* amorphous InGaZnO$_{4}$ with a low mass density of 5.53 g cm⁻³, In atom (neighbours O at 2.05, 2.11, 2.16, 2.20, 2.23 and 2.37 Å; nearest metal Zn at 2.97 Å), no defects, quench #7: r2SCAN (remark: not checked against measurements; a learned potential made the glass) initial-state indium 1s core-electron binding energy minus its mean value in the film without defects -0.09 eV
* Al [Fm-3m], cleavage through a sheet of Si on Al sites in the (111) plane, 3.63 Si per nm² or 1 per 4 primitive cells of the plane, neutral cell, cut between atomic planes 2.30 Å apart: r2SCAN (remark: not checked against measurements) relaxed W$_{sep}$ (total for the two surfaces) 1.792 J/m2
* gas-phase dissociation ZrCl3(dmp)⁺ → ZrCl2(dmp) + Cl⁺, dmp: 3-dimethylaminopropyl: ωB97M-V//ωB97X-D3(BJ) (remark: not checked against measurements) dissociation energy D_0 9.91 eV
* In-Ga-Zn oxide (amorphous, 10:1:1 metal atomic ratio), O atom (bonded to 2 In and 1 Ga; 3.38 Å from the defect) at interstitial H (charge -1; as a hydroxyl; nearest metals In at 2.5 Å, In at 2.8 Å, In at 2.8 Å, Ga at 2.8 Å and Zn at 2.9 Å): HSE06 on r2SCAN geometries (remark: such values missed their lab check; a learned potential made the glass; it may ionize in a larger cell; metals trap two of the electrons, and in HSE06 such forms are almost never as stable as charge +1; includes a lasting rearrangement of the glass) ¹⁷O quadrupole coupling C_Q (eQV_zz/h) 5.15 MHz
* In–As bond oxidation in In(OH)$_{2}$(H$_{2}$O)-AsH$_{2}$ (InAs cluster model) by aqueous H$_{2}$O$_{2}$, 3 extra explicit H2O, [etchant] = 1 M, multistep oxidation pathway: DLPNO-CCSD(T)/CBS//B3LYP-D4 plus ωB97M-V/SMD solvation (remark: this method missed its lab check; includes the metal's uptake of water; the metal may hold too few waters) Gibbs free energy change from the separated reactants to the product complex at 25 °C -280.7 kJ mol⁻¹
* near-interfacial V_O defect with one H atom added, a-Al$_{2}$O$_{3}$ on a-InGaZnO$_{4}$, 0.7 Å deep in a-InGaZnO$_{4}$, measured from interface 2: HSE06 (remark: one site in one model; a lower structure may be missing; the passivant doesn't stay bonded at the defect; an unsure charge correction; includes a wider rearrangement of the stack; not checked against measurements) H binding energy relative to interstitial H 4.7 Å into a-InGaZnO$_{4}$, positive if bound, E$_{F}$ at the VBM of a-InGaZnO$_{4}$ -0.17 eV, H binding energy relative to interstitial H 4.7 Å into a-InGaZnO$_{4}$, positive if bound, E$_{F}$ at midgap of a-InGaZnO$_{4}$ -0.17 eV, E$_{b}$(H) referenced to H interstitial 4.7 Å inside a-InGaZnO$_{4}$, bound > 0, E$_{F}$ = E$_{C}$ of a-InGaZnO$_{4}$ -0.17 eV
* reactant complex of the gas-phase ligand exchange SiH3N(CH3)2 + Al(C2H5)3 → SiH3CH2CH3 + Al(N(CH3)2)(C2H5)2, multiplicity = 1: ωB97X-D3(BJ) separation of the aluminum and nitrogen atoms between which the reaction forms a bond 2.08 angstrom, Mayer bond order of the new Al–N bond made by the reaction 0.44
* amorphous HfO2 on amorphous InGaZnO4, added F atom (bonded to 2 Hf at 2.06 to 2.26 Å with an angle of 119°; 2.7 Å into the amorphous HfO2 from the interface) at an O vacancy with added 2 F (charge +2; 0.9 Å into the amorphous HfO2 from the interface) in a stack: HSE06 ΔSCF (remark: atoms' shifts narrowly missed their lab check; one small model of the interface; includes a wider rearrangement of the stack; atoms move off their sites) F 1s core level to amorphous InGaZnO$_{4}$ VBM energy separation (calibrated to one measured peak) 682.25 eV
* amorphous In-Ga-Zn oxide (In:Ga:Zn = 1:1:4), O atom (neighbours Ga at 1.85 Å (which has 4 O), Zn at 2.01 Å (4 O), Zn at 2.01 Å (5 O), Zn at 2.03 Å (4 O)), defect-free, quenched sample 4: r2SCAN ΔSCF (remark: not checked against measurements; a learned potential made the glass) O 1s XPS binding energy shift vs. the mean over O atoms in the defect-free film 0.59 eV
* clean W(110) vs. a-Si$_{3}$N$_{4}$ bearing 4.3 NH$_{2}$/nm² and 4.3 NH/nm², initial uptake of MoOF4 after the inhibitor acetic acid (100 Pa; a layer with a one-molecule gap in each cell wherever it stays), precursor partial pressure 10 Pa: transition-state theory on optB88-vdW//r2SCAN+rVV10 (no better than guessing on published processes) (remark: r2SCAN+rVV10 missed its lab check on sticking probabilities; first steps on ideal surfaces, not a film's selectivity; one patch of a glass that a learned potential made; the limits are for a further step that takes 1 s or no time; the slab has a lower form; this approach missed its lab check on selectivity; uptake on Si3N4 may be too low; uptake on W(110) is rough) lower limit of the common logarithm of the W(110)-to-Si$_{3}$N$_{4}$ uptake-rate ratio at 250 °C -0.4, lower limit of the common logarithm of the W(110)-to-Si$_{3}$N$_{4}$ uptake-rate ratio at 400 °C -3.4, upper end of the range of log10(rate on W(110) / rate on Si$_{3}$N$_{4}$) for uptake at 250 °C 3.1, upper end of the range of log10(rate on W(110) / rate on Si$_{3}$N$_{4}$) for uptake at 400 °C 3.3
* hydrogenated amorphous silicon carbonitride (SiCN:H) with 39% H (modelled as Si36N22C28H54), reaction Si-H + H2 → Si-H + H2 of one molecule with one Si-H bond, at one 1.49 Å bond picked for a low transition state, with the attacked Si bonded to 1 H, 2 N and 1 C, and the leaving H to 1 Si, at the transition state: r2SCAN+rVV10 (remark: the glass is a bond-switching model; other bonds change too) attacked-Si Bader charge 2.78 e, leaving H Bader charge 0.00 e, q$_{Bader}$(attacking H of the molecule) -0.67 e, q$_{Bader}$(transferred H) -0.02 e
* OH-terminated 4H-SiC(0001) (one OH per surface Si atom), reaction OH* + BuSH → SBu* + H2O (BuSH = butanethiol), surface cell area 0.98 nm², p = 10 Pa: transition-state theory on ωB97M-V//r2SCAN+rVV10 (remark: r2SCAN+rVV10 missed its lab check on sticking probabilities; a higher saddle may lie on the way; on the hexagonally stacked one of this polytype's two terraces) log10(net TOF / s⁻¹) at 150 °C, without competing reactions -38.4, log10(net TOF / s⁻¹) at 250 °C, without competing reactions -31.5, log10(net TOF / s⁻¹) at 350 °C, without competing reactions -26.9, log10(net TOF / s⁻¹) at 450 °C, without competing reactions -23.5
* gas-phase reaction Si(SiH3)(NMe2)3 → Si(SiH3)(NMe2)2 + NMe2: ωB97M-V//PBE0-D3(BJ) (remark: not checked against measurements) bond dissociation enthalpy (BDE) at 298 K 392.4 kJ mol⁻¹, ΔG (298 K, 1 bar) 332 kJ mol⁻¹, ΔG (500 K, 1 bar) 291 kJ mol⁻¹, ΔG (700 K, 1 bar) 250 kJ mol⁻¹
* wurtzite GaN (0001) slab model (space group P63mc, 2 cation layers, no substrate), adsorption of OH⁻ at the positive polar face and H⁺ at the opposite face, each at an areal density of 3 per 35 Å², 2×2 cell: PBEsol on r2SCAN+rVV10 geometries (remark: not checked against measurements; rough, as the bare film leaves this phase) H$_{2}$O uptake energy of the bare film, normalised to the number of charge pairs placed on its faces (negative if favourable) -1.615 eV
* Cu(111) (clean surface), reaction Ru(tmm)(CO)3 → Ru(CO)3* + tmm* (Ru(tmm)(CO)3 = tricarbonyl(trimethylenemethane)ruthenium) at a full inhibitor layer of 1-octanethiol (bound by OctSH → C8H17S* + ½ H2; 6.1 per nm²), less one molecule per cell,, surface cell area 1.48 nm², p = 10 Pa: transition-state theory on optB88-vdW//r2SCAN+rVV10 (remark: not checked against measurements; from a constrained structure, not a true saddle; the final products' energy is unknown; the inhibitors move aside, over an unknown barrier; with estimated vibrations) log10(net TOF / s⁻¹) at 150 °C, without competing reactions -37.0, log10(net TOF / s⁻¹) at 250 °C, without competing reactions -30.0, log10(net TOF / s⁻¹) at 350 °C, without competing reactions -25.2
* gas-phase reaction SiH$_{2}$Cl$_{2}$ + N$_{2}$H$_{4}$ → SiH$_{2}$ClNHNH$_{2}$ + HCl: ωB97X-D3(BJ) first reactant's reacting Si–Cl bond length 2.04 angstrom, Mayer bond order of the first reactant's reacting silicon–chlorine bond 1.18, Hirshfeld charge of Si in the first reactant 0.35 e, R_H–N (reacting bond in reactant 2) 1.02 angstrom, Mayer bond order (MBO) of the reactive H–N bond in the second reactant 0.99
* β-N$_{4}$Si$_{3}$, H–C complex (H$_\text{i}$–C$_\text{N}$), N site (3 × Si, 1.73–1.74 Å), q = 0: r2SCAN (remark: such values missed their lab check; the frozen core may make Si's shifts 10 to 20% too large) initial-state Si 2p BE shift vs. pristine bulk (one atom, 1.9 Å from defect center) -0.32 eV, initial-state E$_{B}$(defective) − E$_{B}$(pristine) for Si 2p, averaged over 2 atoms 2.0 Å from the defect center -0.36 eV, initial-state Si 2p BE shift vs. pristine bulk (one atom, 2.9 Å from defect center) 0.04 eV
* gas-phase ion-pair formation e⁻ + HfI(NMe2)3 → HfI(NMe2)2⁺ + NMe2⁻ + e⁻: r2SCAN-D4//ωB97X-D3(BJ) (remark: not checked against measurements) thermodynamic energy threshold E$_{thr}$ at 0 K 9.57 eV
* alpha-quartz O$_{2}$Si [P3$_{2}$21, no. 154], P–Ge complex (PSi–GeSi), charge 0, spin 1/2, about C1 symmetry, nucleus: O with 1 P at 1.49 Å and 1 Ge at 2.12 Å, 2.12 Å from the atom with the most spin: PBEsol on HSE06 geometries (remark: this charge is never the stable one) isotropic hyperfine parameter a for ¹⁷O -168 MHz, anisotropic part b of the ¹⁷O hyperfine interaction (A∥ = a$_{iso}$ + 2b) -20.6 MHz, ¹⁷O quadrupole coupling constant -4.76 MHz, Voronoi atomic spin population ρ 0.152 electrons
* PH$_{3}$ on (1×1)-H/Ru(0001), H at fcc sites, molecular adsorption, coverage 0.99 nm⁻²: r2SCAN+rVV10 total Bader charge summed over the adsorbate atoms, net of nuclear charge 0.29 e, ΔΦ -0.85 eV
* zinc-blende AlP [F-43m], Si on Al's site, charge +1, no free-carrier scattering, 1e20 defects/cm³: r2SCAN + T-matrix and Boltzmann transport (remark: this method missed its lab check on dopants that give free carriers; the defect's scattering is probably a little low) mean defect-induced phonon scattering rate at 1 THz 0.011 ns⁻¹, mean defect-induced phonon scattering rate at 1.5 THz 0.058 ns⁻¹, mean defect-induced phonon scattering rate at 2 THz 0.21 ns⁻¹, mean defect-induced phonon scattering rate at 3 THz 2.4 ns⁻¹, mean defect-induced phonon scattering rate at 4 THz 14 ns⁻¹, mean defect-induced phonon scattering rate at 6 THz 30 ns⁻¹
* amorphous In-Ga-Zn oxide (In:Ga:Zn = 2:2:1), O atom (neighbours Zn at 1.95 Å (which has 4 O), In at 2.11 Å (5 O), In at 2.16 Å (6 O), In at 2.24 Å (6 O)), defect-free, quenched sample 3, 1 eV broadening, energy scale calibrated to ZnO's measured peak: r2SCAN with a full core hole (remark: such values missed their lab check; a learned potential made the glass) O K-edge absorption onset at a cross section of 0.25 Mb 531.87 eV, absorption-weighted mean photon energy ⟨E⟩ at the O K edge from 528 to 548 eV 538.61 eV, energy position of peak 1 of 5 in the O K-edge X-ray absorption near-edge structure 533.5 eV, O K-edge absorption peak energy (2nd of 5 peaks) 535.3 eV, photon energy at the 3rd of 5 O K-edge absorption maxima 538.7 eV, energy position of peak 4 of 5 in the O K-edge X-ray absorption near-edge structure 543.8 eV
* clean RuAl(110) slab, C atom (in C10H9Ru; bonded to H and 2 C, and to Ru of the surface) of reacted RuCp2 (split into C10H9Ru (on Al and Ru) and H (on Ru)), adsorption density 1.00 nm⁻²: RPBE ΔSCF on r2SCAN+rVV10 geometries (remark: its lab check passed, but had no case like this; other products may be lower) E$_{B}$(C 1s) (E$_{F}$ = 0, calibrated to one experimental line) 283.91 eV
* O vacancy in amorphous In–Ga–Zn–O with a cation ratio In:Ga:Zn of 3:1:1, average over sites: r2SCAN (remark: a learned potential made the glass; not checked against measurements; the RPA puts such levels lower in energy; leaves out sites that trap nothing, so probably too deep for the whole film; some of its traps are shallow in r2SCAN, and may ionise in a larger cell) E$_{c}$ − ε(2+/0) -0.49 eV, depth of the ε(+2/0) transition level below the CBM, after any downhill hop at each charge -0.67 eV, +2/0 thermodynamic charge-state transition level below the conduction band minimum, one site for both charges -0.41 eV